Calculated properties

Compound	Space group	System	Theory	Remark	Result
(010) HfNb2IrO8 surface	Cmmm	10.2 Å thick film	DFT-r2SCAN	doubtful: the run may have ended in a false, metastable or unconverged electronic or spin state	WF 4.52 eV
Sn8Si7C	Cm	neutral C-on-Si antisite defect (C(Si)) (site 2 of 7), 48-atom supercell, elemental reference states	PET-OMat-S (machine-learned potential)	-	ΔE_f 1.87 eV
(100) KSnH surface	Ama2	9.3 Å thick film	DFT-HSE06	-	calculated E_g 0.54 eV
(100) VAu3 surface	P4/nmm	9.3 Å thick film	DFT-HSE06	doubtful: it includes the strain energy of another functional's geometry	specific surface energy 1.07 J/m2